{"formula": "amorphous form of InGaZnO₄", "case": "In atom (bonded to 6 O at 2.07 to 2.37 Å), defect-free, melt-quenched sample 4", "xc": "LAK on r2SCAN geometries", "remark": "such values missed their lab check, which had only other elements; a learned potential made the glass", "C_Q(¹¹⁵In) [MHz]": -107}